polar orthorhombic (Pca21) HfO2 with Dy on 6.25% of the cation sites and compensating vacancies on 1.56% of the O sites, stress-free, one quasi-random Hf30Dy2O63 cell, uniform polarization reversal with oxygen crossing the cation planes, through Pbcm by r²SCAN+rVV10 → mean anion displacement relative to the cations 0.701 Å, path-averaged effective charge of an anion -2.03 e
3C-silicon carbide (F-43m, No. 216), point defect Co_i, with the pure elements as reservoirs by HSE (remark: a lower state may be missing; a hybrid suits this metal reservoir poorly; not checked against measurements) → energy of defect formation with the Fermi level at the gap centre 4.00 eV, q minimizing the formation energy E_f(q) at E_F = E_g/2 above the VBM 1 e, formation energy in the +2 charge state with the Fermi level at the valence band maximum 2.65 eV, formation energy in the +1 charge state with the Fermi level at the valence band maximum 2.89 eV, formation energy in the 0 charge state with the Fermi level at the valence band maximum 4.41 eV, formation energy in the -1 charge state with the Fermi level at the valence band maximum 6.39 eV
gaseous Ir(iPr-amd)(CO)2, name: dicarbonyl(N,N'-diisopropylacetamidinato)iridium by B2GP-PLYP-D3(BJ)//ωB97X-D3(BJ) (remark: not checked against measurements) → vertical ionisation energy (VIE) 7.59 eV, IP_ad 7.35 eV, adiabatic EA 0.17 eV, vertical detachment energy (VDE) of the anion 0.92 eV
reaction CFBr3(g) + e⁻ → CBr3⁺(g) + F⁻(g) + e⁻ by CCSD(T)//ωB97X-D3(BJ) (remark: not checked against measurements) → thermodynamic threshold (T = 0 K) 8.89 eV
gaseous Si(iPr)Cl2, name: dichloro(isopropyl)silicon by ωB97M-V//ωB97X-D3(BJ) → contribution of silicon 3p atomic orbitals to the molecular orbital that loses an electron on vertical ionization 45 %, contribution of chlorine 3p atomic orbitals to the molecular orbital that loses an electron on vertical ionization 21 %, contribution of silicon 3s atomic orbitals to the molecular orbital that loses an electron on vertical ionization 16 %, contribution of carbon 2p atomic orbitals to the molecular orbital that loses an electron on vertical ionization 11 %, contribution from outside the free atoms' occupied shells to the orbital emptied by vertical ionisation 4 %, RMS radius of the vertically ionized orbital 1.9 Å
the gas-phase reaction BH2(NHtBu) → BH + tBuNH2 by CCSD(T)//PBE0-D3(BJ) (remark: not checked against measurements; the saddle lies below the separated products) → ΔH^‡(298 K), single step 432.3 kJ mol⁻¹
bare RuAl(110), surface Ru atom (bonded to 6 Al and 4 Ru, and to Cl of the adsorbate; 0.1 Å above the adsorbate-free surface's top heavy atom; one of 2 alike) beside intact adsorbed BCl3, coverage 1.00 per nm² by PBEsol ΔSCF on r²SCAN+rVV10 geometries (remark: its lab check passed, but had no case like this; its calibration, in a metal, may not carry over; at best metastable, as a reacted form is lower) → ruthenium 3d5/2 electron binding energy below the Fermi level after calibration against a single experimental peak 278.71 eV
orthorhombic (oIII, Pca2_1) Hf0.5Zr0.5O2 with 4.69% of its oxygen sites left vacant without charge compensation, stress-free, one quasi-random Hf16Zr16O61 cell, single domain, axis 1 the long one and 3 along the polarization as counted from fluorite by HSE (remark: not checked against measurements) → elastic modulus C44 93 GPa, elastic modulus C55 88 GPa, elastic modulus C66 129 GPa
La5Pb3P (P63/mcm), r2SCAN structure by LAK + Boltzmann transport with a constant mean free path (remark: not checked against measurements; its Fermi surface is small, so slight doping could change this greatly) → transverse Lorentz-force magnetoresistance Δρ/ρ (mean over three axes, B × MFP = 100 T nm) 8.1 %, transverse Lorentz-force magnetoresistance Δρ/ρ (mean over three axes, B × MFP = 1000 T nm) 230 %, orbital Δρ_∥/ρ_0 averaged over three axes at Bℓ = 100 T·nm 2.6 %, orbital Δρ_∥/ρ_0 averaged over three axes at Bℓ = 1000 T·nm 22 %
hafnon (hafnium silicate), point defect N_O, charge +3, spin 1, about C1 symmetry by PBEsol on HSE06 geometries (remark: this charge is never the stable one; a lower, rearranged state exists) → total spin-up minus spin-down population of the Hf atoms 0.03 electrons, total spin-up minus spin-down population of the N atoms 1.39 electrons, total spin-up minus spin-down population of the O atoms 0.56 electrons, total spin-up minus spin-down population of the Si atoms 0.03 electrons
free-standing (001) slab of polar orthorhombic (Pca21) Hf0.5Zr0.5O2 with 6 cation layers, polar axis c, Hf and Zr in alternate planes, 1×2 cell, with 2 × (OH⁻ added on the positive face and H⁺ added on the negative face), doped with 2 La for Hf and 1 O vacancy per 53 Å² cell, dopants in the outermost cation layer at the polarization's positive face by one-shot HSE06 on r²SCAN+rVV10 orbitals and geometries (remark: the same calculation in r2SCAN+rVV10 missed its lab check; includes a lasting rearrangement of the host; the doped film is only metastable with the dopants in the middle) → E_seg(La) relative to mid-slab sites (negative if the segregated site is preferred) -1.016 eV per La
atomic N on the Ru(10-10) surface, 1.4 N atoms/nm², most stable site by rev-vdW-DF2 → lowest of the three vibrational frequencies of N (host atoms fixed) 383 cm-1, N vib. freq. (fixed host, 2nd highest of 3 modes) 438 cm-1, ν_max(N) (highest of 3 modes, fixed host) 552 cm-1
amorphous In-Ga-Zn oxide (In:Ga:Zn = 2:1:1), O atom (bonded to 2 In and 1 Ga; 3.45 Å from the defect) at an O vacancy (charge 0; the missing O was bonded to 4 In; nearest metals In at 1.7 Å, In at 1.9 Å, In at 2.4 Å, In at 2.7 Å and In at 3.6 Å) by r²SCAN (remark: not checked against measurements; a learned potential made the glass; with the core hole its sign may differ) → ΔE_B(O 1s, initial state) with respect to the pristine-film O average -0.23 eV, initial-state chemical shift of the O 1s XPS binding energy from the same atom's defect-free value -0.03 eV
Pbcn ZrO2 (101) slab in vacuum (8 cation layers), indexed on a 5.0 × 5.6 × 5.2 Å cell, with 2 H2O taken up on each face per 41 Å² cell by one-shot HSE06 on r²SCAN+rVV10 orbitals and geometries (remark: the same calculation in r2SCAN+rVV10 missed its lab check; the Pbcn crystal isn't quite a minimum; it may have no barrier to the lower form; rough, as the bare film leaves this phase; only metastable) → E_ads per H2O on the clean slab (negative if exothermic) -1.062 eV
bare Rh(111), Cl atom (bonded to Al) of intact adsorbed AlCl3, coverage 1.01 per nm² by RPBE ΔSCF on r²SCAN+rVV10 geometries (remark: not checked against measurements; at best metastable, as a reacted form is lower) → Cl 2p3/2 XPS chemical shift referenced to Cl bonded to Al in the free AlCl3 molecule after addition of the adsorbate-free surface's work function -3.21 eV
cyclo[CH(SiH3)CHCHCHCH]* → C5H5* + SiH3* on the Si-terminated (011) surface of MnP-type RhSi (b < a < c) by harmonic transition-state theory on r²SCAN+rVV10//rev-vdW-DF2 (remark: the same calculation in rev-vdW-DF2 missed its lab check on barriers; a pose with a barely broken bond is lower; it probably has a faster way to split; only an estimate, as no saddle converged) → log10 k_fwd (s⁻¹) at 200 °C 8.6, log10 k_fwd (s⁻¹) at 300 °C 9.5, log10 k_fwd (s⁻¹) at 400 °C 10.1